{"formula": "cubic AuBe5 intermetallic", "sg": "F-43m, No. 216", "xc": "DFT-r2SCAN", "rms atomic displacement of gold per Cartesian direction at 0 K [Å]": 0.030, "rms atomic displacement of beryllium per Cartesian direction at 0 K [Å]": 0.067}
{"formula": "trigonal YTiSbO6", "sg": "P-31c, No. 163", "xc": "DFT-r2SCAN", "rms atomic displacement of yttrium per Cartesian direction at 0 K [Å]": 0.037, "rms atomic displacement of titanium per Cartesian direction at 0 K [Å]": 0.040, "rms atomic displacement of antimony per Cartesian direction at 0 K [Å]": 0.030, "rms atomic displacement of oxygen per Cartesian direction at 0 K [Å]": 0.054}
{"formula": "hexagonal La2O2S", "sg": "P6_3/mmc, No. 194", "xc": "DFT-r2SCAN", "rms atomic displacement of lanthanum per Cartesian direction at 0 K [Å]": 0.032, "rms atomic displacement of oxygen per Cartesian direction at 0 K [Å]": 0.059, "rms atomic displacement of sulfur per Cartesian direction at 0 K [Å]": 0.052}
{"formula": "orthorhombic scandium copper silicide Sc3Cu4Si4", "sg": "Immm, No. 71", "xc": "DFT-r2SCAN", "rms atomic displacement of scandium per Cartesian direction at 0 K [Å]": 0.044, "rms atomic displacement of copper per Cartesian direction at 0 K [Å]": 0.043, "rms atomic displacement of silicon per Cartesian direction at 0 K [Å]": 0.047}
{"formula": "clinopyroxene CaZnGe2O6", "xc": "DFT-r2SCAN", "rms atomic displacement of calcium per Cartesian direction at 0 K [Å]": 0.049, "rms atomic displacement of zinc per Cartesian direction at 0 K [Å]": 0.042, "rms atomic displacement of germanium per Cartesian direction at 0 K [Å]": 0.035, "rms atomic displacement of oxygen per Cartesian direction at 0 K [Å]": 0.057}
{"formula": "orthorhombic ordered Mg0.5Zn0.5O", "sg": "Pna2_1, No. 33", "xc": "DFT-r2SCAN", "rms atomic displacement of magnesium per Cartesian direction at 0 K [Å]": 0.050, "rms atomic displacement of zinc per Cartesian direction at 0 K [Å]": 0.042, "rms atomic displacement of oxygen per Cartesian direction at 0 K [Å]": 0.054}
{"formula": "Sr2(SeO4)F2", "sg": "C2/c", "xc": "DFT-r2SCAN", "rms atomic displacement of strontium per Cartesian direction at 0 K [Å]": 0.042, "rms atomic displacement of selenium per Cartesian direction at 0 K [Å]": 0.038, "rms atomic displacement of oxygen per Cartesian direction at 0 K [Å]": 0.064, "rms atomic displacement of fluorine per Cartesian direction at 0 K [Å]": 0.064}
{"formula": "CdO", "sg": "P3m1", "xc": "DFT-r2SCAN", "rms atomic displacement of cadmium per Cartesian direction at 0 K [Å]": 0.044, "rms atomic displacement of oxygen per Cartesian direction at 0 K [Å]": 0.060}
{"formula": "Cu4(NH3)(CN2)2", "sg": "P63mc", "xc": "DFT-r2SCAN", "rms atomic displacement of copper per Cartesian direction at 0 K [Å]": 0.053, "rms atomic displacement of carbon per Cartesian direction at 0 K [Å]": 0.062, "rms atomic displacement of nitrogen per Cartesian direction at 0 K [Å]": 0.068, "rms atomic displacement of hydrogen per Cartesian direction at 0 K [Å]": 0.150}
{"formula": "D019 Ni3In", "xc": "DFT-r2SCAN", "rms atomic displacement of nickel per Cartesian direction at 0 K [Å]": 0.042, "rms atomic displacement of indium per Cartesian direction at 0 K [Å]": 0.034}
{"formula": "wurtzite-stannite Cu2HgGeS4", "sg": "Pmn21", "xc": "DFT-r2SCAN", "rms atomic displacement of copper per Cartesian direction at 0 K [Å]": 0.053, "rms atomic displacement of mercury per Cartesian direction at 0 K [Å]": 0.044, "rms atomic displacement of germanium per Cartesian direction at 0 K [Å]": 0.041, "rms atomic displacement of sulfur per Cartesian direction at 0 K [Å]": 0.050}
{"formula": "tetragonal Ba2SnO2Se2", "sg": "I4/mmm, No. 139", "xc": "DFT-r2SCAN", "rms atomic displacement of barium per Cartesian direction at 0 K [Å]": 0.038, "rms atomic displacement of tin per Cartesian direction at 0 K [Å]": 0.034, "rms atomic displacement of oxygen per Cartesian direction at 0 K [Å]": 0.066, "rms atomic displacement of selenium per Cartesian direction at 0 K [Å]": 0.042}
{"formula": "rhombohedral potassium bismuth hafnium selenide K3Bi3HfSe8", "sg": "R-3m, No. 166", "xc": "r2SCAN+rVV10", "rms atomic displacement of potassium per Cartesian direction at 0 K [Å]": 0.064, "rms atomic displacement of bismuth per Cartesian direction at 0 K [Å]": 0.037, "rms atomic displacement of hafnium per Cartesian direction at 0 K [Å]": 0.037, "rms atomic displacement of selenium per Cartesian direction at 0 K [Å]": 0.045}
{"formula": "rhombohedral Ba2Pt intermetallic", "sg": "R-3m, No. 166", "xc": "r2SCAN+rVV10", "rms atomic displacement of barium per Cartesian direction at 0 K [Å]": 0.045, "rms atomic displacement of platinum per Cartesian direction at 0 K [Å]": 0.042}
{"formula": "rhombohedral thorium nitride Th3N4", "sg": "R-3m, No. 166", "xc": "DFT-r2SCAN", "rms atomic displacement of thorium per Cartesian direction at 0 K [Å]": 0.028, "rms atomic displacement of nitrogen per Cartesian direction at 0 K [Å]": 0.062}
{"formula": "hexagonal silver cobalt sulfide AgCoS2", "sg": "P6_3/mmc, No. 194", "xc": "DFT-r2SCAN", "rms atomic displacement of silver per Cartesian direction at 0 K [Å]": 0.052, "rms atomic displacement of cobalt per Cartesian direction at 0 K [Å]": 0.036, "rms atomic displacement of sulfur per Cartesian direction at 0 K [Å]": 0.044}